DFT results

Formula	Space group	System	Functional	Mean atomic volume [Å³ per atom]
half-Heusler HfPtGe	-	at a pressure of 10 GPa	DFT-LDA	17.6
Rb2SeCl4I2	I4/mmm	-	r²SCAN	33.5